Q: What does DFT (PBEsol) give for Hg2B (space group P-3m1)?
A: The near-Fermi-level density of states (DOS, window half-width ≈ 0.2 eV) is 0.355 states/eV per atom.

Q: What does r²SCAN-L give for Zn2Ag2Y (space group I4/mmm, no. 139) ((110) plane strained biaxially by -1.2%)?
A: The near-Fermi-level density of states (DOS, window half-width ≈ 0.2 eV) is 0.530 states/eV per atom.

Task: estimate the DFT (PBEsol) result for SbBP2 (space group P3m1).
Answer: near-Fermi-level density of states (DOS, window half-width ≈ 0.2 eV) 0.327 states/eV per atom

Q: What does DFT (PBEsol) give for Pb2ZnPdLa (space group I-4m2, no. 119)?
A: The near-Fermi-level density of states (DOS, window half-width ≈ 0.2 eV) is 0.297 states/eV per atom.

Task: estimate the DFT (PBEsol) result for AgPdYMg (space group F-43m, no. 216).
Answer: near-Fermi-level density of states (DOS, window half-width ≈ 0.2 eV) 0.628 states/eV per atom, Fermi-surface average of v_F 6.065 10⁵ m/s, G_H 20.51 GPa, VRH-averaged elastic modulus E 57.00 GPa, elastic constant C11 113.2 GPa and elastic constant C12 72.40 GPa

Q: What does r²SCAN+rVV10+SOC give for Ga2In2Cd4SrBa (space group Amm2, no. 38)?
A: The near-Fermi-level density of states (DOS, window half-width ≈ 0.2 eV) is 0.377 states/eV per atom.

Task: estimate the AM05 result for C54 titanium disilicide (space group Fddd, no. 70).
Answer: near-Fermi-level density of states (DOS, window half-width ≈ 0.2 eV) 0.372 states/eV per atom

Task: estimate the DFT (r2SCAN) result for palladium diantimonide (PdSb2) (space group Fm-3m, no. 225).
Answer: near-Fermi-level density of states (DOS, window half-width ≈ 0.2 eV) 0.295 states/eV per atom and Fermi-surface average of v_F 7.007 10⁵ m/s

Task: estimate the hybrid DFT (HSE06) result for LaCo2SiAs (space group I4mm) (remark: doubtful: the cell isn't fully relaxed).
Answer: near-Fermi-level density of states (DOS, window half-width ≈ 0.2 eV) 0.417 states/eV per atom, spin polarisation in the vicinity of the Fermi level -39.68 % and maximum local spin moment 1.636 μB

Q: What does DFT (PBEsol) give for Zn2Sc3Ge (space group P-3m1, no. 164)?
A: The near-Fermi-level density of states (DOS, window half-width ≈ 0.2 eV) is 0.588 states/eV per atom, the G_H is 45.33 GPa, the VRH-averaged elastic modulus E is 115.9 GPa, the elastic constant C11 is 171.8 GPa, the elastic constant C12 is 58.72 GPa and the elastic constant C13 is 36.58 GPa.

Task: estimate the OFR2 result for AlCu2Ni2 (space group I4/mmm, no. 139) ((001) plane strained biaxially by -2%).
Answer: near-Fermi-level density of states (DOS, window half-width ≈ 0.2 eV) 0.411 states/eV per atom

Task: estimate the hybrid DFT (HSE06) result for WMo2AlN4 (space group P3m1).
Answer: near-Fermi-level density of states (DOS, window half-width ≈ 0.2 eV) 0.425 states/eV per atom

Q: What does MS-B86bl give for YCu4Al (space group F-43m)?
A: The near-Fermi-level density of states (DOS, window half-width ≈ 0.2 eV) is 0.130 states/eV per atom.

Task: estimate the LDA+SOC result for Ca3Pt2Au (space group P4/mmm).
Answer: near-Fermi-level density of states (DOS, window half-width ≈ 0.2 eV) 0.377 states/eV per atom

Q: What does TM give for Zr4O (space group Pm-3m, no. 221)?
A: The near-Fermi-level density of states (DOS, window half-width ≈ 0.2 eV) is 0.717 states/eV per atom.

Task: estimate the r²SCAN+SOC result for AuSrSb (space group P-6m2, no. 187) (under uniaxial strain of +1.6% in the [11-20] direction).
Answer: near-Fermi-level density of states (DOS, window half-width ≈ 0.2 eV) 0.099 states/eV per atom